First-principles data

With DFT (r2SCAN), we obtain for Ir3B2 (space group Fdd2) an Ir 5d orbital occupancy per atom of 7.8, a centroid of the occupied Ir 5d PDOS (EF = 0) of -3.64 eV, a B 2p orbital occupancy per atom of 2.5 and a centroid of the occupied B 2p PDOS (EF = 0) of -5.27 eV.

Calculations on Pb2ZnO2Br2 (space group C2/m) with r2SCAN+SOC yield a SOC-corrected r2SCAN band gap of 2.47 eV.

Calculations on Zn3SnSb3 (space group R-3) with r2SCAN+rVV10 yield a formation enthalpy of 0.0 eV atom⁻¹.

Calculations on YIrAl4Ge2 (space group R-3m) with DFT (r2SCAN) (remark: metallic, and in good metals electrons carry most of the heat) yield a B/G of 1.80, a P-wave velocity VP of 5.48 km/s, a transverse elastic wave velocity vt of 3.09 km/s, a mean sound speed of 3.44 km/s, a Debye temperature of 382 K and a κL,min of 0.90 W m-1 K-1.

Calculations on C13H11CuN3O6 (space group P-1) with r2SCAN+rVV10 shifted to the HSE06 gap yield a refractive index at 589 nm in a direction 57° from the a axis of 1.53, a refractive index at 589 nm in a direction 36° from the a axis of 1.91 and a refractive index (589 nm, 37° from c) of 2.08.

In experiments on Ca3AlN3 (monoclinic, P21/c), the density is 2.993 g/cm³ (single crystal, calculated from X-ray cell). With DFT (r2SCAN), we obtain for Ca3AlN3 (space group P6_3/m) an energy above hull (E_hull) of 70 meV/atom, an energy of cohesion of 4.60 eV atom⁻¹ and a mass density of 2.81 g/cc.

With r2SCAN+U shifted to the HSE06 gap, we obtain for MgMnInO4 (space group P4122) a refractive index n (λ → ∞) of 1.99, an ε∞ of 3.96, a n(589 nm) of 2.06, an optical birefringence (λ → ∞) of 0.119, a birefringence (λ = 589 nm) of 0.127 and a direct absorption edge (α = 1 μm⁻¹) of 2.88 eV.

Calculations on Ba2MgAg6In (space group C2/m) with DFT (r2SCAN) yield a ρ × λ (worst axis) of 36.2 ×10⁻¹⁶ Ω m².

With DFT (r2SCAN), we obtain for SrFe2In9 (space group P6/mmm) a log-log slope of magnetic moment versus volume of 1.59 and a K of 48.6 GPa.

Calculations on Ta5Ga2Ge (space group I4/mcm) with DFT (r2SCAN) yield a free-carrier plasma frequency of 3.27 eV, a root mean square (RMS) electron velocity on the Fermi surface of 4.08 ×10⁵ m/s, a ρ0 × λ of 20.1 ×10⁻¹⁶ Ω m², a lowest free-carrier plasma energy of 3.23 eV, a largest principal plasma frequency of 3.36 eV and a figure of merit ρλ along the optimal transport axis of 19.8 ×10⁻¹⁶ Ω m².

With DFT (r2SCAN), we obtain for Mn3Ru (space group Cmcm) a mean atomic volume of 14 Å³ per atom.

Calculations on ordered MgSn0.5Ge0.5N2 (space group Pmn2_1) with DFT (r2SCAN) yield a Ge 4p orbital occupancy per atom of 1.2, a mean energy of the filled germanium 4p states measured from the valence band edge of -3.60 eV, a N 2p orbital occupancy per atom of 4.6 and a mean energy of the filled nitrogen 2p states measured from the valence band edge of -2.11 eV.

Calculations on Sr2Pd4Ga3Ge (space group P-4m2) with DFT (r2SCAN) yield a ⟨V_Bader⟩(Sr) of 18.3 Å3, a ⟨V_Bader⟩(Pd) of 22.9 Å3, a ⟨V_Bader⟩(Ga) of 17.0 Å3 and a ⟨V_Bader⟩(Ge) of 19.6 Å3.

Calculations on Y2Pt9In (space group P4/mmm) with DFT (r2SCAN) yield an ε1 at 633 nm of 12 and an Im(ε) at 633 nm of 30.

With r2SCAN+U shifted to the HSE06 gap, we obtain for Ca2TiNbO6 (space group P2_1/m) a calculated absorption edge offset above Eg of 0.42 eV, a direct absorption edge (α = 10 μm⁻¹) of 1.76 eV, an optical absorption coefficient for vertical transitions at a wavelength of 589 nm of 17 per μm and a maximum theoretical PV efficiency for a 0.5-micrometer-thick absorber (direct absorption only) of 22.3 %.

Calculations on Mn3C2 (space group Pnma) with DFT (r2SCAN) yield a ρ × λ (worst axis) of 62.2 ×10⁻¹⁶ Ω m².